Calculations on the intermediate in the aqueous cleavage of the Ti-N bond of Ti(OH)3-NHTi(OH)3 (a cluster model of the oxidised surface of a nitride of Ti) by HF with H3O⁺ (3 further explicit waters, etchant at 1 mol/L, its parts already together, a path on which the metal first binds the new group; at this point: with the bond whole and a new group other than water on the metal) with ωB97M-V/SMD//B3LYP-D4 yield a Wiberg index of the scissile Ti–N bond to the leaving group of 0.56.
With HSE06 on r2SCAN geometries, we obtain for an In atom (bonded to 5 O; 2.78 Å from the defect) at interstitial H (charge +1; as a hydroxyl; nearest metals Zn at 2.5 Å, In at 2.5 Å, In at 2.8 Å, In at 2.9 Å and Ga at 2.9 Å) in In-Ga-Zn oxide (amorphous, 3:1:2 metal atomic ratio) (remark: such values missed their lab check, which had only other elements; a learned potential made the glass) a C_Q(¹¹⁵In) of 111 MHz.
Calculations on an O atom (bonded to 4 Zn; 2.97 Å from the defect) at an O vacancy holding one H (charge -1; as H on metal; the missing O was bonded to 1 In and 3 Zn; nearest metals Zn at 1.9 Å, Zn at 2.0 Å, Zn at 2.1 Å, In at 2.6 Å and Zn at 3.1 Å) in amorphous ternary oxide containing indium and zinc in a mole ratio of 1 to 5 with HSE06 on r2SCAN geometries (remark: such values missed their lab check; a learned potential made the glass; metals trap two of the electrons, and in HSE06 such forms are almost never as stable as charge +1) yield a ¹⁷O QCC (C_Q) of -1.88 MHz.
Calculations on the Hf_{Al} defect in rhombohedral lanthanum aluminium oxide with r2SCAN yield a net atomic charge of Hf from Bader analysis, defect charge state +1 of 2.62 e.
With HSE06 on r2SCAN+rVV10 geometries, we obtain for (Ca, Ti) co-doped layered hexagonal AlN with 8.33% Ca and 8.33% Ti on the cation sites, layers held flat (in-plane lattice fixed to that of wurtzite (0001) at -1% biaxial strain, one Al40Ca4Ti4N48 special quasirandom structure) (remark: this method missed its lab check) a theoretical energy band gap (counting any defect levels) of 2.2 eV.
With r2SCAN, we obtain for Cl on C's site next to Sc on Si's site in 4H-SiC (space group P63mc) (4H polytype, charge -1, C1 symmetry, atom: the defect's Cl, with 3 Si and 1 Sc as neighbours) a largest principal self-force constant with all other atoms frozen of 16.8 eV/Å², an on-site force constant along the intermediate principal axis (all other atoms fixed) of 11.7 eV/Å² and an on-site force constant along the softest direction (all other atoms fixed) of 7.69 eV/Å².
Calculations on the ligand redistribution TaH3Cl2(g) + AlH3(g) → TaH4Cl(g) + AlH2Cl(g) with collision-limit rate theory on PW6B95-D3(BJ)//ωB97X-D3(BJ) (remark: not checked against measurements; no saddle was found, and the real rate may be far lower; the pair may be trapped as a complex) yield a log10 of an upper limit on the rate constant (cm³ molecule⁻¹ s⁻¹) at 100 °C in the high-pressure limit of -14.9, a log10 of an upper limit on the rate constant (cm³ molecule⁻¹ s⁻¹) at 200 °C in the high-pressure limit of -13.5, a log10 of an upper limit on the rate constant (cm³ molecule⁻¹ s⁻¹) at 300 °C in the high-pressure limit of -12.5 and a log10 of an upper limit on the rate constant (cm³ molecule⁻¹ s⁻¹) at 400 °C in the high-pressure limit of -11.9.
With LAK on r2SCAN geometries, we obtain for an In atom (neighbours O at 2.05, 2.06 and 2.08 Å; nearest metal In at 3.19 Å; 1.56 Å from the defect) with the most spin in its sphere at an O vacancy with one H 3.4 Å away (charge 0; as H on metal; the missing O was bonded to 3 In and 1 Ga; the metals nearest to the vacant site are In at 1.6 Å, Ga at 2.2 Å, In at 2.3 Å, In at 3.3 Å and Ga at 3.6 Å) in amorphous ternary oxide containing indium and gallium in a mole ratio of 1 to 1 (remark: a learned potential made the glass; this form is never the stable one in HSE06) a local s spin magnetization inside the PAW sphere of 0.114 electrons, a p contribution to the atom's net spin in its projector augmented-wave (PAW) sphere of 0.101 electrons and a nd↑ − nd↓ in the atom's PAW sphere of 0.003 electrons.
Calculations on the gas-phase dissociative ionization e⁻ + Y(NCO)3 → Y(NCO)2⁺ + NCO + 2 e⁻ with CCSD(T)//ωB97X-D3(BJ) (remark: not checked against measurements) yield a thermochemical onset at 0 K of 11.76 eV.
Calculations on the Sn_{Se} defect in Zn4SeS3 (space group P-43m) (ordered compound, μi set to the pure elements) with r2SCAN with HSE06 band edges (remark: not checked against measurements) yield an energy of defect formation with the Fermi level at the gap centre of 4.55 eV and a ground-state defect charge for EF − EV = Eg/2 of 0.00 e.
Calculations on Mg on Ga's site next to a vacancy of P in zinc-blende GaP (space group F-43m) (in its lowest form at each charge) with HSE06 (remark: not checked against measurements) yield a change in defect formation energy at -1.5% volumetric strain under hydrostatic deformation, charge state -1, Fermi level at the VBM of -109 meV, a change in defect formation energy at +1.5% volumetric strain under hydrostatic deformation, charge state -1, Fermi level at the VBM of 87 meV, a formation energy shift for q = -1 at EF = EV under -2% in-plane biaxial strain on (001), energetically preferred orientation of -461 meV, a formation energy shift for q = -1 at EF = EV under +2% in-plane biaxial strain on (001), energetically preferred orientation of -109 meV, a ΔE_form (-1% strain, uniaxial stress ∥ [110], q = -1, EF at VBM, most stable orientation) of -166 meV and a ΔE_form (+1% strain, uniaxial stress ∥ [110], q = -1, EF at VBM, most stable orientation) of -53 meV.
Calculations on a Zn atom (bonded to 3 O; to 4 O without the defect; 3.82 Å from the defect) at interstitial H (charge -1; as a hydroxyl; nearest metals Zn at 2.5 Å, Zn at 2.5 Å, In at 2.7 Å, Zn at 2.7 Å and Zn at 2.8 Å) in amorphous In-Ga-Zn oxide (In:Ga:Zn = 1:1:4) with HSE06 on r2SCAN geometries (remark: such values missed their lab check; a learned potential made the glass; metals trap two of the electrons, and in HSE06 such forms are almost never as stable as charge +1; includes a lasting rearrangement of the glass) yield a ⁶⁷Zn quadrupole coupling constant (C_Q) of 50.8 MHz.